Calculated properties

r2SCAN predicts that amorphous iron-zirconium-boron alloy (61 at.% Fe, 15 at.% Zr and 24 at.% B) (remark: a learned potential made the glass; this method failed its lab check) has a vibrational thermal conductivity at 300 K of 0.73 W/(m K). r2SCAN gives amorphous nickel-cobalt-silicon alloy (56 at.% Ni, 29 at.% Co and 15 at.% Si) (remark: a learned potential made the glass; some cells are partly ordered; this method failed its lab check) a vibrational thermal conductivity at 300 K of 0.95 W/(m K). r2SCAN predicts that amorphous iron-cobalt-zirconium-boron alloy (45 at.% Fe, 28 at.% Co, 12 at.% Zr and 15 at.% B) (remark: a learned potential made the glass; this method failed its lab check) has a vibrational thermal conductivity at 300 K of 0.80 W/(m K). r2SCAN predicts that amorphous cobalt-hafnium-tantalum alloy (79 at.% Co, 16 at.% Hf and 5 at.% Ta) (remark: a learned potential made the glass; this method failed its lab check) has a vibrational thermal conductivity at 300 K of 0.65 W/(m K). r2SCAN gives amorphous cobalt-tungsten-boron alloy (62 at.% Co, 5 at.% W and 33 at.% B) (remark: a learned potential made the glass; this method failed its lab check) a vibrational thermal conductivity at 300 K of 0.79 W/(m K). r2SCAN gives amorphous iron-cobalt-zirconium-boron alloy (56 at.% Fe, 20 at.% Co, 13 at.% Zr and 11 at.% B) (remark: a learned potential made the glass; this method failed its lab check) a vibrational thermal conductivity at 300 K of 0.80 W/(m K). r2SCAN gives amorphous iron-cobalt-tantalum alloy (73 at.% Fe, 15 at.% Co and 12 at.% Ta) (remark: a learned potential made the glass; some cells are partly ordered; this method failed its lab check) a vibrational thermal conductivity at 300 K of 0.72 W/(m K). r2SCAN predicts that amorphous iron-silicon-boron alloy (79 at.% Fe, 9 at.% Si and 12 at.% B) (remark: a learned potential made the glass; this method failed its lab check) has a vibrational thermal conductivity at 300 K of 0.95 W/(m K). r2SCAN predicts that amorphous Fe67Ta20Co13 (remark: a learned potential made the glass; some cells are partly ordered; this method failed its lab check) has a vibrational thermal conductivity at 300 K of 0.64 W/(m K). r2SCAN predicts that amorphous iron-yttrium-silicon-boron alloy (55 at.% Fe, 20 at.% Y, 12 at.% Si and 13 at.% B) (remark: a learned potential made the glass; this method failed its lab check) has a vibrational thermal conductivity at 300 K of 0.57 W/(m K). r2SCAN predicts that amorphous iron-silicon-boron alloy (83 at.% Fe, 7 at.% Si and 10 at.% B) (remark: a learned potential made the glass; this method failed its lab check) has a vibrational thermal conductivity at 300 K of 0.97 W/(m K). r2SCAN predicts that amorphous nickel-boron alloy (78 at.% Ni and 22 at.% B) (remark: a learned potential made the glass; this method failed its lab check) has a vibrational thermal conductivity at 300 K of 0.99 W/(m K). r2SCAN predicts that amorphous iron-boron-carbon alloy (85 at.% Fe, 10 at.% B and 5 at.% C) (remark: a learned potential made the glass; some cells are partly ordered; this method failed its lab check) has a vibrational thermal conductivity at 300 K of 0.94 W/(m K). r2SCAN gives amorphous iron-cobalt-molybdenum-tantalum alloy (42 at.% Fe, 31 at.% Co, 15 at.% Mo and 12 at.% Ta) (remark: a learned potential made the glass; some cells are partly ordered; this method failed its lab check) a vibrational thermal conductivity at 300 K of 0.68 W/(m K). r2SCAN gives amorphous Fe29Co28B26P17 (remark: a learned potential made the glass; this method failed its lab check) a vibrational thermal conductivity at 300 K of 0.77 W/(m K). r2SCAN gives amorphous nickel-iron-boron alloy (57 at.% Ni, 33 at.% Fe and 10 at.% B) (remark: a learned potential made the glass; this method failed its lab check) a vibrational thermal conductivity at 300 K of 1 W/(m K). r2SCAN gives amorphous Fe76B16Co8 (remark: a learned potential made the glass; this method failed its lab check) a vibrational thermal conductivity at 300 K of 0.93 W/(m K). r2SCAN predicts that amorphous Co40Fe40Y20 (remark: a learned potential made the glass; this method failed its lab check) has a vibrational thermal conductivity at 300 K of 0.64 W/(m K). r2SCAN predicts that amorphous iron-cobalt-boron alloy (52 at.% Fe, 16 at.% Co and 32 at.% B) (remark: a learned potential made the glass; this method failed its lab check) has a vibrational thermal conductivity at 300 K of 0.88 W/(m K). r2SCAN gives amorphous iron-nickel-boron alloy (59 at.% Fe, 17 at.% Ni and 24 at.% B) (remark: a learned potential made the glass; this method failed its lab check) a vibrational thermal conductivity at 300 K of 0.92 W/(m K). r2SCAN predicts that amorphous cobalt-iron-boron-phosphorus alloy (45 at.% Co, 29 at.% Fe, 9 at.% B and 17 at.% P) (remark: a learned potential made the glass; this method failed its lab check) has a vibrational thermal conductivity at 300 K of 0.83 W/(m K). r2SCAN gives amorphous cobalt-iron-tantalum-phosphorus alloy (34 at.% Co, 23 at.% Fe, 18 at.% Ta and 25 at.% P) (remark: a learned potential made the glass; this method failed its lab check) a vibrational thermal conductivity at 300 K of 0.55 W/(m K). r2SCAN predicts that amorphous cobalt-iron-phosphorus alloy (60 at.% Co, 29 at.% Fe and 11 at.% P) (remark: a learned potential made the glass; this method failed its lab check) has a vibrational thermal conductivity at 300 K of 0.94 W/(m K). r2SCAN predicts that amorphous Fe66W15B10C9 (remark: a learned potential made the glass; this method failed its lab check) has a vibrational thermal conductivity at 300 K of 0.63 W/(m K).